Calculated properties

r2SCAN run on luzonite Ga3AlAs4, Li_Ga, atomically ordered alloy finished: closest lithium–arsenic distance, charge state 0 = 2.45 Å, off-centre displacement of the Li atom at charge 0 = 0.02 Å, closest lithium–arsenic distance, charge state -1 = 2.42 Å, off-centre displacement of the Li atom at charge -1 = 0.01 Å, closest lithium–arsenic distance, charge state -2 = 2.43 Å, off-centre displacement of the Li atom at charge -2 = 0.01 Å